Formula & Space group & System & Functional & Magnetic moment per atom [Bohr magnetons per atom] \\
\hline
Gd1 O4 Y1 & #12 & 64% unlike-species pairs, C2/m ordering & PBEsol & 1.17 \\